Calculated properties

Formula, Space group, Theory, Energy of mixing from ZnCdTe2 and HgCdTe2 in the I-42d structure [meV/atom]
ZnHgCd2Te4, C2, PET-OMat-S (machine-learned potential), 2.075